First-principles data

Formula & Space group & Case & Functional & Remark & Quadrupole coupling eQVzz/h of ⁶⁹Ga [MHz] & Net spin on the atom (in its Voronoi cell) [electrons] \\
\hline
wurtzite GaN & P63mc & Ga on N's site, charge +2, spin 1, about C3v symmetry, nucleus: Ga with 4 Ga at 2.37 to 2.59 Å, part of the defect and with the most spin & DD-PBE0 on HSE06 geometries & - & 96.2 & 0.735 \\
InGaZnO4 & P2/m & N on O's site next to a vacancy of O, Ga and Zn ordered in rows, charge 0, spin 1/2, on the O site with 2 Ga and 2 Zn at a mean 1.99 Å and the O site with 2 Ga and 2 Zn at a mean 2.03 Å, about C1 symmetry, nucleus: Ga with 4 O at 1.90 to 2.07 Å, with the most spin & PBEsol on HSE06 geometries & this charge is never the stable one & 32.4 & 0.237 \\
beta-Ga$_2$O$_3$ & - & Ga self-interstitial, charge +2, spin 1/2, about Cs symmetry, nucleus: Ga with 4 O at 1.86 to 2.00 Å and 1 Ga at 2.49 Å, part of the defect, 2.49 Å from the atom with the most spin & PBEsol on HSE06 geometries & this charge is never the stable one & -22.7 & 0.133 \\